First-principles data

crystal	space group	theory	result
Mg<sub>2</sub>PtAg	#123	LDA+SOC	calculated band gap 0.00 eV
KCO<sub>3</sub> (potassium peroxydicarbonate)	#167	PBEsol	elastic constant C33 17.00 GPa; elastic constant C44 7.81 GPa; Poisson's ratio (Hill average) 0.357; longitudinal speed of sound in a polycrystal 3.650 km/s; transverse speed of sound in a polycrystal 1.719 km/s; elastic Debye temperature 221.8 K